Computed values

transition-state theory on rev-vdW-DF2//r²SCAN+rVV10 gives the reaction O-H* + Hf(NMe2)4 → O-Hf(NMe2)3* + HNMe2 (Hf(NMe2)4 = tetrakis(dimethylamido)hafnium) at a full inhibitor layer of octylphosphonic acid (bound by OctPO3H2 + OH* → PC8H17O3* + H* + H2O; 5.0 per nm²), less one molecule per cell, on amorphous HfO₂ with 6.7×10¹⁴ OH/cm² (A = 1.19 nm², P = 10 Pa) (remark: not checked against measurements; from a constrained structure, not a true saddle; one patch of a glass that a learned potential made; the reference layer relaxed to a lower form; with estimated vibrations) a log10 of the rate constant of the reaction from the adsorbed state in s⁻¹ (250 °C) of -46.6.